DFT results

r²SCAN predicts that ZrSi2 (Cmcm) (C49 structure, axes c < a < b, in tension along [001], other stresses relaxed) (remark: not checked against measurements; approximate; only a few wavevectors were tested) has a critical true stress σc (phonon instability occurs first) of 17.0 GPa and a tensile ε_eng at instability onset of 8.9 %. PBEsol gives trinickel aluminide (Pm-3m, No. 221) (Cu₃Au-type, simple shear on the (111) plane in the [-1-12] direction, other stress components relaxed) (remark: not checked against measurements; approximate; only a few wavevectors were tested) an ideal strength (true stress, limited by elastic instability) of 11.5 GPa and an engineering shear strain at which the crystal first becomes unstable of 14.1 %.